Computed values

[transition-state theory on r²SCAN+rVV10] amorphous HfO₂ with 6.7 OH/nm², reaction O-[C4H12NSi]* + Hf(NO3)4 → O-Hf(NO3)3* + [C4H12NSi]NO3 at a full inhibitor layer of bis(dimethylamino)dimethylsilane (bound by SiMe2(NMe2)2 + H* → SiC4H12N* + C2H7N; 1.7 per nm²), 1.19 nm² cell, gas at 10 Pa (remark: not checked against measurements; an unconfirmed saddle; one patch of a glass that a learned potential made; with estimated vibrations): log10 of the net rate per site in s⁻¹, ignoring competing reactions (150 °C) = -20.1, log10 of the net rate per site in s⁻¹, ignoring competing reactions (250 °C) = -17.0, log10 of the net rate per site in s⁻¹, ignoring competing reactions (350 °C) = -14.9